| Compound | Symmetry | Functional | Atomic volume [A^3/atom] |
|---|---|---|---|
| orthorhombic ZnBeGeSiN4 | Pmc2_1 | DFT-HSE06 | 9.7 |
| tetragonal CsPd4AlGe2 (cesium palladium aluminum germanide) | P4/mmm | DFT-r2SCAN | 21.9 |